SrRuP [P4/nmm], neutral Sr vacancy, 24-atom cell, from the pure elements; r²SCAN; defect formation energy 2.32 eV
ScYTe [P4/nmm], neutral Sc-on-Y antisite, relative to the pure elements, supercell of 24 atoms; PET-OMAD-S (machine-learned potential); defect formation energy 0.39 eV
Pd3ZrGe3Si [Pm], neutral Zr vacancy, relative to the pure elements, supercell of 32 atoms; HSE (remark: doubtful: it includes the strain energy of another functional's geometry); defect formation energy 2.21 eV
Bi2SnIn9 [P4/mmm], neutral Sn-on-In antisite (site 3 of 4), relative to the pure elements, supercell of 24 atoms; HSE (remark: doubtful: it includes the strain energy of another functional's geometry); defect formation energy 0.19 eV